Calculated properties

Q: What does DFT (r2SCAN) give for Fe$_2$NiIrPt (space group Imm2, #44)?
A: The volume is 13.1 Å³/atom.